P at the C site with added H near the interface between SiO₂ and 4H-SiC(11-20), 2.1 Å deep in the 4H-SiC, measured from interface 1 by HISS (remark: one site in one model; includes a wider rearrangement of the stack; the same calculation in HSE06 missed its lab check) => E_t − E_v (+2/0), 4H-SiC 1.29 eV
O vacancy near the Al₂O₃/4H-SiC(0001) interface, 0.8 Å into the amorphous Al₂O₃ from interface 1, the Si face (0001) of 4H-SiC against Al₂O₃ by r²SCAN (remark: one site in one model; a metastable level in HSE06; a lower structure may be missing; the same calculation in HSE06 missed its lab check) => E_t − E_v (+2/+1), 4H-SiC 0.66 eV